When MgPtBi [F-43m] is calculated with r2SCAN, the density of states at the Fermi level is 0.37 per eV per atom.
When MnPd5Pt6 [Immm] is calculated with r2SCAN, the density of states at the Fermi level is 1.44 per eV per atom.
We ran r2SCAN on Hf2TiRh9 [P4/mmm] and found that its density of states at the Fermi level is 0.84 per eV per atom.
We ran r2SCAN on Nb21S8 [I4/m] and found that its density of states at the Fermi level is 0.57 per eV per atom.
When Sc4Ir3Ag [P4/mmm] is calculated with r2SCAN, the density of states at the Fermi level is 0.34 per eV per atom.
We ran r2SCAN on Y4IrSe3 [Cmmm] and found that its density of states at the Fermi level is 0.38 per eV per atom.
When Zr4W3 [P6/mmm] is calculated with r2SCAN, the density of states at the Fermi level is 0.85 per eV per atom.
When Au3Cd5 [I4/mcm] is calculated with r2SCAN, the density of states at the Fermi level is 0.15 per eV per atom.
We ran r2SCAN on Mg2Au4AlSn [R-3m] and found that its density of states at the Fermi level is 0.27 per eV per atom.
We ran r2SCAN on Mg2Hg [Pnma] and found that its density of states at the Fermi level is 0.34 per eV per atom.
When TiTaMo [Cm] is calculated with r2SCAN, the density of states at the Fermi level is 1.13 per eV per atom.
We ran r2SCAN on Ru3Sn7 [Im-3m] and found that its density of states at the Fermi level is 0.42 per eV per atom.
When La7Rh3 [P63mc] is calculated with r2SCAN, the density of states at the Fermi level is 1.04 per eV per atom.
We ran r2SCAN on Mn2CoRhAs2 [Pm] and found that its density of states at the Fermi level is 0.46 per eV per atom.
When CaGaAs [Cmcm] is calculated with r2SCAN, the density of states at the Fermi level is 0.041 per eV per atom.
When Li3Nb4VO12 [P1] is calculated with r²SCAN+U, the density of states at the Fermi level is 0.21 per eV per atom.